Simulation summary

DFT (LDA) gives NbCoMo$_4$ (Cmm2) (biaxial ε$_∥$ = +2.4%, (001) plane) a density of states within about 0.2 eV of the Fermi level of 0.777 states/eV per atom.